First-principles data

Within LDA, a (100)-oriented film of Al2BP3 (thickness ≈ 7 Å, indices referred to the ordered cell, As substituted for the outermost P) is found to have an electron affinity (EA) of 4.74 eV. Sb substituting for Si in A15 Mo3Si (Pm-3n) (1 in 8) was studied in PBEsol, where its ΔE_sub equals 1.93 eV. Within PBEsol, TaNb3P4 (Cm) is found to have a V/N of 14.9 Å³ per atom. A neutral Te vacancy in Y2BiTe (R-3m) (28-atom cell, from the pure elements) was studied in HSE06 (remark: doubtful: it includes the strain energy of another functional's geometry), where its formation energy equals 4.01 eV. Within PET-OMat-S+D3(BJ) (machine-learned potential), Ti2Sn3S4Se6 (Cm) is found to have a GH of 21.18 GPa, an E_VRH of 53.40 GPa and a νH of 0.261. NbSn5 (Pmma) was studied in vdW-DF3-opt2, where its near-Fermi-level density of states (DOS, window half-width ≈ 0.4 eV) equals 0.491 states/eV per atom. Within r2SCAN, an Ag2Sn3Se8(110) slab (C2/m) (slab thickness = 13.0 Å) is found to have a γ_surf of 0.05 J/m2. CrZnSF5 (P1) was studied in LDA, where its highest spin moment of any atom equals 2.955 μB. Mg14MnGa (P-6m2) was studied in PBEsol, where its near-Fermi-level density of states (DOS, window half-width ≈ 0.4 eV) equals 0.453 states/eV per atom, its spin polarization P close to the Fermi level equals -23.05 % and its highest spin moment of any atom equals 3.842 μB. an Y2ScGaN4(010) slab (C2/m) (slab thickness = 8.1 Å) was studied in HISS+SOC, where its calculated smallest valence-to-conduction band gap at the same k-point equals 2.318 eV. Within PBEsol, Na substituting for Hf in tetragonal SrHfO3 (I4/mcm) (12.5% Na) is found to have a calculated maximum gap around the Fermi energy of 4.209 eV and a calculated energy separation between the highest filled and lowest empty states of 0.000 eV. Experiment gives undoped SrHfO3 (cubic perovskite, Pm-3m) a band gap of 6.1 eV. Sc9SbGe6 (P-6) (dopants close together) was studied in r2SCAN, where its near-Fermi-level density of states (DOS, window half-width ≈ 0.4 eV) equals 0.633 states/eV per atom and its E(pair) − E(isolated defects) equals 0.428 eV. a TiNb2C(10-10) slab (P6_3/mmc) (slab thickness = 8.0 Å) was studied in HISS, where its near-Fermi-level density of states (DOS, window half-width ≈ 0.2 eV) equals 0.523 states/eV per atom. Ti2NbCo (P4/mmm) was studied in MVS, where its near-Fermi-level density of states (DOS, window half-width ≈ 0.2 eV) equals 1.031 states/eV per atom and its Fermi velocity averaged over the Fermi surface equals 2.786 10⁵ m/s. Within HSE06, V4W3Mn (P4/mmm) is found to have a calculated Eg of 0.00 eV. Within HSE06, CaNb2IrPt (Fmm2) is found to have a calculated Eg of 0.00 eV. Within r2SCAN+D3(BJ)-ATM, a Ba2IrPdIn4(110) slab (Amm2) (slab thickness = 9.8 Å) is found to have a near-Fermi-level density of states (DOS, window half-width ≈ 0.2 eV) of 0.563 states/eV per atom. Within MS0, MgZrRhGa (F-43m) is found to have a near-Fermi-level density of states (DOS, window half-width ≈ 0.4 eV) of 0.422 states/eV per atom. Within r2SCAN, Bi incorporated on the Se sublattice in MgTl2SiSe4 (I-42m) (1/16 substitution) is found to have a ΔE_sub of 2.62 eV. Within HISS, the (110) surface of Sc2In2GaN5 (C2/m) (12.1 Å film) is found to have an electron affinity (EA) of 3.00 eV. Within WC, Cd4TeS2Se (Cm) (remark: doubtful: the gap is so narrow that the bands may be inverted) is found to have a hole effective mass (harmonic mean over directions) of 0.166 mₑ. Within HSE06, a trirutile NiTa2O6(001) slab (slab thickness = 4.5 Å) is found to have a magnetic moment of 0.22 Bohr magnetons per atom. a Hf5MnFe4(101) slab (P4/mmm) (slab thickness = 12.2 Å) was studied in PBEsol, where its γ_surf equals 2.98 J/m2. A neutral In antisite on the La site in LaAuIn5 (P4/mmm) (28-atom supercell, elemental reference states) was studied in PET-OMat-S (machine-learned potential), where its formation energy equals 2.56 eV. The (101) surface of Ba2La4As3N2 (I4/mmm) (9.5 Å film) was studied in vdW-DF3-opt2, where its near-Fermi-level density of states (DOS, window half-width ≈ 0.2 eV) equals 0.618 states/eV per atom. a SrGeF6(110) slab (Fm-3m) (slab thickness = 8.9 Å) was studied in r2SCAN+rVV10, where its electron affinity (EA) equals 2.58 eV. a Cs2AuH5(100) slab (I4mm) (slab thickness = 9.3 Å) was studied in PBEsol, where its calculated Eg equals 1.40 eV. Neutral He in an interstitial position in Ca5Ga2Al (Fmmm) (32-atom supercell, elemental reference states) was studied in LDA (remark: doubtful: it includes the strain energy of another functional's geometry), where its formation energy equals 0.38 eV. Within BEEF-vdW, substitutional Na in Mo (1/32 substitution) (remark: doubtful) is found to have a ΔE_sub of 3.08 eV. Ra2PdO3 (Immm) was studied in PET-MAD-S 1.6 (machine-learned potential), where its V/N equals 18.6 Å³ per atom. A neutral vacant Cu site (site 3 of 3) in TaNbCu2Al2 (Amm2) (supercell size: 36 atoms) was studied in r2SCAN (remark: doubtful: the average over energy may be far from the value at the Fermi level itself, and can even change the other way), where its near-Fermi-level density of states (DOS, window half-width ≈ 0.4 eV) equals 0.657 states/eV per atom. Within r2SCAN+rVV10, Sb incorporated on the Pt sublattice in CsHPtF6 (C2) (1/4 substitution) is found to have a net spin magnetization integrated over the cell of 1 μB and a highest spin moment of any atom of 0.292 μB.